{"compound": "Si3H8(ads) → SiH3SiH2SiH2(ads) + H(ads) on NbSi2(10-12) (Si termination, I precoverage 5.2 nm⁻²)", "system": "1.53 nm² surface supercell", "method": "harmonic transition-state theory on RPBE//rev-vdW-DF2", "remark": "the surface itself rearranges; the layer rearranges into a higher form than its reference, and a lower one may exist; any barrier to entering the layer is left out; no saddle, as the path falls straight to the products", "common logarithm of the reaction probability per surface collision from the gas phase at 300 °C, layer blocking not included": -11.1}
{"compound": "reaction CoCp(CO)2* → Co(cyclo[CCHCHCHCH])(CO)2* + H* on Co/Si-terminated CoSi(100) precovered with 6.4 Cl per nm²", "system": "1.56 nm² surface supercell", "method": "optB88-vdW//rev-vdW-DF2", "remark": "the same calculation in rev-vdW-DF2 missed its lab check on clean surfaces' barriers; the surface itself rearranges; the layer rearranges into a higher form than its reference, and a lower one may exist", "activation energy (E_a) relative to the adsorbed reactant state [eV]": 0.99}
{"compound": "Ni2Al3", "space_group": "P-3m1", "system": "Cr migration by the vacancy mechanism, on Ni's site, paired with a vacancy of Ni, rich limits set by the pure elements or spontaneous vacancies, ignoring other compounds", "method": "RPBE on r2SCAN geometries", "remark": "the same calculation in r2SCAN missed its lab check; an upper bound; diffusion in real samples may be far faster", "activation energy for diffusion including vacancy formation in the nickel-rich limit [eV]": 3.90, "activation energy for diffusion including vacancy formation in the aluminum-rich limit [eV]": 2.41}
{"compound": "CuAl2", "space_group": "I4/mcm", "system": "antimony-for-aluminum substitution", "method": "DFT-r2SCAN", "μ(Sb) [Bohr magnetons]": 0, "relaxation volume [Å3]": 9.9, "nearest Sb–Cu separation [Å]": 2.64, "nearest Sb–Al separation [Å]": 2.74}
{"compound": "θ-Al2O3", "space_group": "C2/m", "system": "Hf on Al's site next to a vacancy of O, charge 0, spin 1/2, on the Al site with 6 O at a mean 1.93 Å and the O site with 3 Al at a mean 1.79 Å, about Cs symmetry, nucleus: Al with 4 O at 1.74 to 1.80 Å, 5.07 Å from the atom with the most spin, mean of 2 alike", "method": "r2SCAN on HSE06 geometries", "remark": "the isotropic part lacks core polarization", "isotropic component of the aluminum-27 hyperfine interaction [MHz]": 15.0, "axial part b of the aluminum-27 hyperfine interaction (A∥ = A_iso + 2b) [MHz]": 1.07}
{"compound": "4H-SiC", "space_group": "P63mc", "system": "titanium–magnesium complex (Ti(Si)–Mg(Si)), 4H polytype, charge -1, spin 1/2, on the quasi-cubic site of Si and the quasi-cubic site of Si, about C1 symmetry, nucleus: Si with 4 C at 1.85 to 1.89 Å, 1.85 Å from the atom with the most spin, mean of 2 alike", "method": "PBEsol on HSE06 geometries", "remark": "the isotropic part lacks core polarization", "²⁹Si isotropic hyperfine coupling constant [MHz]": 16.8, "axial spin-dipolar term b of the ²⁹Si A-tensor (A∥ = a_iso + 2b) [MHz]": 0.14}
{"compound": "α-cristobalite SiO2(101) surface with 4.9 single silanol groups per nm²", "system": "Fe atom (in FeHS; bonded to S, and to 2 O of the surface) of the adsorbed product of the step O-Fe(C5H5)* + H2S → O-Fe(SH)* + CpH (earlier: FeCp2 binds at O-H and loses Cp as CpH), coverage = 0.61/nm2", "method": "r2SCAN ΔSCF on r2SCAN+rVV10 geometries", "remark": "not checked against measurements; the product may have lower forms; about the mean of a spin-split line; functionals disagree widely; less sure for a transition metal in a compound", "initial-state part of the Fe 2p3/2 shift (relative to Fe bonded to 10 C in gaseous FeCp2) [eV]": 2.11}
{"compound": "As-doped ZnTe (F-43m, 5.6×10²⁰ cm⁻³, 3.12% of Te sites substituted)", "system": "without spin-orbit coupling, r2SCAN+rVV10 cell size and shape kept as before doping, periodically spaced neutral dopants", "method": "TASK on r2SCAN geometries", "remark": "not checked against measurements", "E_V − E_F (undoped host with the same number of holes in jellium) [eV]": 0.164}